Computed values

| Compound | Case | Method | Smallest angle subtended at silicon by its chlorine and oxygen neighbours [degrees] | Widest Cl–Si–O angle [degrees] | ∠O–Si–O [degrees] |
|---|---|---|---|---|---|
| gaseous SiCl3(O2CH)⁺ | doublet, cation of: trichloro(formato)silane | ωB97X-D3(BJ) | 51 | 122 | 47 |